When the reaction Zn-O-H* + LaCp3 → Zn-O-La(C5H5)2* + CpH (next cycle's ligand exchange; following O-H* + ZnMe2 → O-ZnMe* + CH4 and then O-ZnMe* + H2O → O-Zn(OH)* + CH4; the grafted Zn is bonded to one O and one OH of the surface) on α-cristobalite SiO2(101) with 4.9 single silanols per nm² (1.63 nm² cell) is calculated with r²SCAN+rVV10 (remark: this method missed its lab check on barriers; other bonds change too), the activation barrier (from the adsorbed state) is 0.39 eV, the transition-state energy (relative to the separated reactants) is -1.26 eV, the reverse barrier (from the adsorbed products) is 0.54 eV and the overall barrier (largest rise from any state to a later one, desorption included) is 0.79 eV.